{"formula": "BiOCl/PtS₂ heterobilayer", "xc": "r²SCAN+rVV10", "interlayer binding energy [meV/Å²]": 12.8, "d_int [Å]": 3.32, "interfacial dipole shift [eV]": -0.0879}
{"formula": "GaN/In0.0625Ga0.9375N on In0.0625Ga0.9375N(10−10)", "xc": "HSE06+SOC", "remark": "this method failed a lab check: barrier for holes", "ΔE_v (GaN relative to In₀.₀₆₂₅Ga₀.₉₃₇₅N) [eV]": -0.0131}